First-principles data

Within r2SCAN, Nb substituting for Si at an undissociated screw dislocation in cubic carborundum (SiC) in F-43m (Burgers vector 1/2⟨110⟩, line along ⟨110⟩, core structure: glide set, reconstructed with a double period, one defect per 12.3 Å of line) (remark: this method missed its lab check in Si) is found to have a binding energy to the dislocation (positive = attractive) at a Fermi level 0.28 eV above the VBM of 1.25 eV and a binding energy to the dislocation (positive = attractive) at a Fermi level 1.72 eV above the VBM of 1.67 eV.